At the r²SCAN molecular dynamics level, the recoil ejection of F from the surface of fluorinated monoclinic HfO2(001), with 7.6 bridging F per nm², then modified (added HF: 0.9 per nm²) (outermost F coordinated to 1 Hf of the surface, one run after a 8.155 eV kick straight out along the normal, lateral cell area 1.06 nm², 0 K) (remark: the fragment may still share charge with the slab where its flight was stopped) shows a maximum attractive force on the departing F atom of 3.31 eV/Å, an upward displacement of the F atom at maximum force of 0.54 angstrom, an outgoing angle θ_out measured from the normal as the F gets clear of the surface of 17 deg, an in-plane kinetic energy of F on leaving the surface of 0.17 eV, a kinetic energy Ek of the slab as the fluorine atom comes free of the surface of 0.26 eV and a largest displacement of any substrate atom when the fluorine atom breaks free of the surface of 0.44 angstrom.